compound	space group	theory	compression modulus [GPa]
In4As2PSb	I-4	DFT-PBEsol	54
In5N2P3	Imm2	DFT-PBEsol	82